Simulation summary

When PtPd3Ge2Si2 (Pm, #6) (+3.38% shear, axes [100] and [010]) is calculated with DFT-r2SCAN, the DOS near E_F (about ±0.2 eV) is 0.238 states/eV per atom.
We ran rev-vdW-DF2 on Cr2SbP2 (P63/mmc) and found that its DOS near E_F (about ±0.2 eV) is 1.010 states/eV per atom.